Calculated properties

Q: What does ωB97M-V//PBE0-D3(BJ) give for the gas-phase reaction Ni(Me-amd)2 → NiH(Me-amd) + CH3NC(CH3)NCH2 (Me-amd: N,N'-dimethylacetamidinate) (remark: not checked against measurements; unsure, as CCSD(T) disagrees; a ground state's spin is unsure)?
A: The reaction enthalpy at 298 K is 261.7 kJ mol⁻¹.

Q: What does HSE06 ΔSCF on r²SCAN+rVV10 geometries give for a surface O atom (bonded to H and Si, and to Hf of the adsorbate; level with the adsorbate-free surface's top heavy atom) beside the adsorbed product of the step O-Hf(NEt2)3* → O-HfH(NEt2)2* + EtN=CHMe (earlier: Hf(NEt2)4 binds at O-H and loses NEt2 as HNEt2) on α-cristobalite SiO2(101) with 4.9 single silanols per nm² (coverage 0.61 per nm²) (remark: its lab check passed, but had no case like this; the product may have lower forms)?
A: The EB(O 1s) (adsorbate-free surface E_vac = 0, calibrated to one experimental line) is 538.86 eV and the binding energy offset of the oxygen 1s photoemission peak from the substrate's own peak is 0.91 eV.

Q: What does RPBE give for diffusion of the Ru vacancy in bulk CsCl-type RuAl (remark: not checked against measurements)?
A: The migration energy is 1.96 eV.

Q: What does DFT-r2SCAN give for chlorine interstitial defect in a-Ga-Zn-O, Ga/Zn = 2/1 (charge -1, as a chloride ion, with Cl bonded to Zn at 2.29 Å, Ga at 2.42 Å) (remark: a learned potential made the glass)?
A: The highest harmonic wavenumber of the defect with the host atoms frozen is 296 cm-1 and the net Bader charge of that chlorine atom is -0.67 e.

Q: What does harmonic transition-state theory on r²SCAN+rVV10//rev-vdW-DF2 give for the reaction SiF3* → SiF2* + F* on Rh(211) (remark: the same calculation in rev-vdW-DF2 missed its lab check on barriers; the slab's lower magnetic state isn't used)?
A: The log10 of the forward rate constant in s⁻¹ at 200 °C is 5.3, the log10 of the forward rate constant in s⁻¹ at 300 °C is 6.6, the log10 of the forward rate constant in s⁻¹ at 400 °C is 7.5 and the log10 of the backward rate constant in site⁻¹ s⁻¹ at 300 °C and unit coverages is 8.6.

Q: What does DFT-r2SCAN give for Fe in an interstitial position in 4H-carborundum (remark: a lower state may be missing)?
A: The number of unpaired electrons per defect of charge +2 is 0.0, the number of unpaired electrons per defect of charge 0 is 2, the number of unpaired electrons per defect of charge -1 is 1, the number of unpaired electrons per defect of charge -2 is 0.0, the local magnetic moment on the Fe atom in charge state 0, within its PAW sphere is 1.48 μ_B and the local magnetic moment on the Fe atom in charge state -1, within its PAW sphere is 0.82 μ_B.

Task: estimate the HSE06 ΔSCF on r²SCAN+rVV10 geometries result for a surface Zr atom (bonded to 6 O; 1.3 Å below the adsorbate-free surface's top heavy atom) beside reacted Cl2 (split into Cl (on Zr) and ClHO (with OH from the slab, on Zr)) on monoclinic ZrO₂(1̄11) hydroxylated to 4.5 bridged OH groups/nm² (at a coverage of 0.75/nm²) (remark: its lab check passed, but had no case like this; its calibration, in a metal, may not carry over; other products may be lower; less sure for a transition metal in a compound).
Answer: EB(Zr 3d5/2) (adsorbate-free surface E_vac = 0, calibrated to one experimental line) 186.54 eV

Q: What does ωB97M-V//PBE0-D3(BJ) give for the gas-phase reaction Al(N(CH3)2)I2 → AlHI2 + CH3NCH2 (remark: not checked against measurements)?
A: The reaction enthalpy at 298 K is 186.6 kJ mol⁻¹.

Q: What does rev-vdW-DF2 give for NHCHCHN* → NCHCHN* + H* on Al/Ni-terminated NiAl(110)?
A: The length of the breaking N-H bond in the transition state is 1.32 angstrom, the transition-state imaginary-mode wavenumber with immobile slab atoms, sign dropped is 1110 cm-1, the q_Bader(ads) at the TS is -2.28 e and the ZPE correction to the forward barrier is -0.20 eV.

Q: What does HSE06 on r²SCAN+rVV10 geometries give for non-polar orthorhombic (Pbcn) HfO2 with Al on 6.25% of the cation sites and compensating vacancies on 1.56% of the O sites, with the dopants filling adjacent cation planes in turn, normal to the polar phase's c axis (no external stress, supercell composition Hf₃₀Al₂O₆₃) (remark: not checked against measurements)?
A: The shift of the highest occupied level from its position in the polar Pca2_1 phase, using anion alignment is -0.31 eV and the anion-aligned conduction band edge, with the polar Pca21 phase's conduction band edge as zero is -0.37 eV.

Task: estimate the B2GP-PLYP-D3(BJ)//ωB97X-D3(BJ) result for the gas-phase dissociation W(tBu)Cl5 → W(tBu)Cl4 + Cl (remark: not checked against measurements).
Answer: D_0 2.08 eV

Q: What does ωB97M-V//ωB97X-D3(BJ) give for the gas-phase dissociative ionization e⁻ + ZnEt(OSiH3) → Zn(OSiH3) + C2H5⁺ + 2 e⁻ (remark: not checked against measurements)?
A: The 0 K thermochemical threshold energy is 11.02 eV.

Task: estimate the transition-state theory on r²SCAN+rVV10 result for the reaction Si-CH3 + H2O → Si-OH + CH4 of one molecule with one Si-CH3 bond in Si₃₀C₁₀O₅₅H₃₀ supercell representing OSG (SiCOH) with 1 terminal methyl per 3 Si (single site chosen for a low-energy transition state: bond length 1.83 Å, Si under attack with 3 O and 1 C neighbors, departing C with 3 H and 1 Si neighbors and angles to the bond of 109°, 111° and 113°) (remark: not checked against measurements; the glass is a bond-switching model; no tunnelling or back reaction).
Answer: log₁₀ A (pre-exponential factor A in s⁻¹, with zero-point correction, 900 °C) 11.3

Task: estimate the TASK on r²SCAN geometries result for SnO₂ (P42/mnm) doped on the O site at an atomic ratio H/(H+O) of 2.08% (1.1×10²¹ cm⁻³) (periodic dopants in charge state q = 0, undoped lattice parameters from r2SCAN, w/o SOC) (remark: the same calculation in HSE06 missed its lab check).
Answer: Burstein–Moss shift of the undoped host at the same electron concentration in the rigid-band approximation 1.405 eV, optical effective mass for the same electron doping modeled by a rigid Fermi-level shift in the undoped host 0.414 m_0 and unscreened ħω_p (undoped host, rigid bands, same electron concentration) 1.96 eV

Q: What does harmonic transition-state theory on r²SCAN+rVV10//rev-vdW-DF2 give for the reaction Ta(N(CH3)2)2* → Ta(N(CH3)2)* + N(CH3)2* on Si-terminated TaSi2(10-12) (remark: the same calculation in rev-vdW-DF2 missed its lab check on barriers)?
A: The log10 of the forward rate constant in s⁻¹ at 200 °C is 6.5, the log10 of the forward rate constant in s⁻¹ at 300 °C is 7.7, the log10 of the forward rate constant in s⁻¹ at 400 °C is 8.6 and the log10 of the backward rate constant in site⁻¹ s⁻¹ at 300 °C and unit coverages is 6.7.

Q: What does RPBE//rev-vdW-DF2 give for the (110) surface of PdAl [P213] (outer planes as cut: AlPd/Al/Al/AlPd at depths of 0.0/0.7/1.1/1.7 Å) (remark: not checked against measurements)?
A: The electron work function is 4.44 eV.